Computed values

AgAlGeSe₄ in I-4
functional: r2SCAN+rVV10
distance to the convex hull: 0.0 meV per atom
cohesive energy: 3.66 eV atom⁻¹
theoretical density: 5.00 g/cm3

ClH₂NdO₂ in P2₁/m
functional: r²SCAN
mean on-site interatomic force constant (IFC) for Nd: 208 N/m
mean on-site interatomic force constant (IFC) for O: 372 N/m
mean on-site interatomic force constant (IFC) for H: 281 N/m
mean on-site interatomic force constant (IFC) for Cl: 56 N/m